Calculated properties

| Compound | Functional | Energy from the start [eV] |
|---|---|---|
| Si: silicon with 1 As and 1 B added, and 3 Si removed, structure 5c384b | PBEsol | -0.24 |